Computed values

We ran Stillinger-Weber (force field) on the (10-10) face of Cd5ZnS2Se4 (space group P31m) (6.3 Å thick film) and found that its surface energy σ is 0.9 J/m2.
When the Cs(Ba) defect in cubic BaZrO3 (space group Pm-3m) (sublattice concentration 1/8) is calculated with DFT (PBEsol), the ΔE_sub is 4.7 eV.
We ran hybrid DFT (HSE06) on Be3HgTe2S2 (space group Cmm2) and found that its computed band gap is 1.5 eV.
When the V(Se) (q = 0) defect (site 1 of 5) in a sheet of TiSn4S5Se5 (30-atom supercell, elemental reference states) is calculated with r²SCAN+D3(BJ)-ATM, the defect formation energy is 1.6 eV.
When the Cd(Ga) defect (site 5 of 7) in ordered Ga0.875Al0.125Sb (space group Cm) (sublattice concentration 1/21) is calculated with r²SCAN+SOC (remark: doubtful: it includes the strain energy of another functional's geometry), the ΔE_sub is 0.6 eV.
We ran DFT (r2SCAN) on Hf5C4N (space group I4/m) and found that its V/N is 12 Å^3/atom.
We ran DFT (r2SCAN) on Pd2OCl2 (space group I41/amd) and found that its orientationally averaged effective hole mass (harmonic average) is 1.692 m_0.
We ran MACE-MPA-0 (machine-learned potential) on Ba4Mg3 (space group I4/mmm) and found that its B_0 is 15 GPa.